Simulation summary

ordered MgS0.8Se0.2 (100) (I4/mmm, tetragonal), film thickness 3.7 Å by r2SCAN → computed smallest direct gap 2.289 eV
Rh2O3 (100) (Pbcn, orthorhombic), film thickness 14.5 Å by r2SCAN → ionization potential (IP) 4.82 eV
Cu2CdGeS3Te (010) (Cm, monoclinic), film thickness 11.9 Å by HSE06 → ionization potential (IP) 6.15 eV
NbRuCu (I4mm, tetragonal) by r2SCAN → cell volume per atom 14.5 Å³ per atom
CaMgIn (P-62m) by PBEsol → cell volume per atom 26.7 Å³ per atom
AsPSe3 (C2/m, monoclinic) by rev-vdW-DF2 (remark: doubtful) → m_h* (harmonic average over directions) 0.237 m₀
CsSrSbBr6 (P312), (11-20) surface, 3.8 Å film by LDA (remark: doubtful: the cells may differ in a second way, such as a distortion that only some of them made, so their differences needn't come from the stated change) → ionization potential (IP) 6.30 eV
LiRhSe2 (P-3m1, trigonal) by N12 (remark: without LO-TO splitting) → highest optical phonon frequency at Γ 285 1/cm
Ni3AgCu2Al8 (Pm, monoclinic) by EAM (force field) (remark: doubtful: it relaxed to a cell whose proportions differ from the given one's by over 8%) → shear sound speed (polycrystalline) 2.652 km s⁻¹, elastic-constant Debye temperature T_D 360.3 K
cubic perovskite CsSrF3, S atom occupying a F lattice site, substitution level 1/21 by PBEsol → total spin magnetic moment of the cell 1 Bohr magnetons
V3Ru4Zn (R-3m), (11-20) surface, 4.2 Å film by HSE06 (remark: doubtful: it includes the strain energy of another functional's geometry) → surface energy γ 2.66 J/m2
CuGeSiP3 (010) (Cm, monoclinic), film thickness 5.6 Å by LDA → computed band-gap energy 0.00 eV
Zr2NbMo3N6 (P312, trigonal) by PBEsol → density of states within about 0.4 eV of the Fermi energy 0.377 states/eV per atom
Fr2NaTlCl6 (Fm-3m) by rMS-RPBEl → computed widest band gap in the vicinity of the Fermi level 3.505 eV, computed energy gap between occupied and unoccupied states 2.251 eV
Pt2PdB (100) (Cmcm, orthorhombic), film thickness 6.7 Å by HSE12s → WF 5.14 eV
Mn5B2Ge (Fmmm), neutral B-on-Ge antisite, 32-atom cell by vdW-DF-cx → density of states within about 0.4 eV of the Fermi energy 0.858 states/eV per atom, spin polarization near the Fermi level 23.46 %, total spin magnetic moment of the cell 30 Bohr magnetons, largest atomic spin magnetic moment 1.704 Bohr magnetons
Ga6As5N (P31m, trigonal) by PET-MAD-S 1.6 (machine-learned potential) → ΔE_f -0.37 eV/atom
HgZn2S2Te (P3m1, trigonal), Sb atom occupying a Te lattice site (next to 4 Zn), substitution level 1/8 by r²SCAN+rVV10 → energy of substitution 1.35 eV
TiNiAs (100) (Pnma, orthorhombic), film thickness 12.3 Å by MS1 → WF 3.10 eV
SrRuFeO6 (P312, trigonal), Mn atom occupying a Fe lattice site, substitution level 1/6 by r2SCAN (remark: doubtful) → energy of substitution -1.63 eV
Zn2YIn3Ge2N8 (C2) by TPSSh → E_onset (α = 10 μm⁻¹) 3.001 eV, R(589 nm) 21.45 %, refractive index at 589 nm 2.673, imaginary refractive index (589 nm) 0.347, refractive index at 193 nm 2.375, imaginary refractive index (193 nm) 1.425
CsNa2F3 (Immm, orthorhombic), Br atom occupying a F lattice site (6-fold site), substitution level 1/15 by SevenNet-0 (machine-learned potential) (remark: doubtful) → energy of substitution 2.30 eV
Sr3As2 (P-3m1, trigonal) by PET-OMat-S (machine-learned potential) (remark: doubtful: it relaxed to a cell whose proportions differ from the given one's by over 8%; without LO-TO splitting) → highest optical phonon frequency at Γ 159 1/cm
MnFe4CoNi2 (P2/m, monoclinic), neutral Mn-on-Ni antisite, 32-site supercell, all Δμ = 0 relative to the elemental phases by SevenNet-0 (machine-learned potential) → ΔE_f -0.37 eV
Sr2TiTaO6 (Fm-3m, cubic), La atom occupying a Sr lattice site, substitution level 1/8 by PBEsol (remark: doubtful) → energy of substitution 0.12 eV
Cs2Ni3S4 (110) (Fmmm, orthorhombic), film thickness 5.0 Å by r2SCAN (remark: doubtful: the cells may differ in a second way, such as a distortion that only some of them made, so their differences needn't come from the stated change) → electron affinity 2.73 eV
HoOH (F-43m), (110) surface, 9.2 Å film by PBEsol → largest atomic spin magnetic moment 3.833 Bohr magnetons
Nb3WV2C6 (Pm, monoclinic), Zr atom occupying a Nb lattice site (site 3 of 3), substitution level 1/6 by r²SCAN+SOC → energy of substitution -0.74 eV
SrNi2Ga2 (100) (P4/nmm, tetragonal), film thickness 4.2 Å by r2SCAN → WF 2.29 eV
NbSnS2Se2 (P-3m1), Fe substituting for Sn, 1 in 4 by r²SCAN+rVV10 (remark: doubtful: the run may have ended in a false, metastable or unconverged electronic or spin state) → mean dopant-site bond length (CN = 6) 2.339 Å
Tl2Te3 (C2/m, monoclinic), Se atom occupying a Te lattice site (4-fold site), substitution level 1/18 by vdW-DF2 (remark: doubtful) → energy of substitution 0.13 eV
Ti4Ni3PtGe4 (P-43m, cubic) by HISS → computed band-gap energy 0.44 eV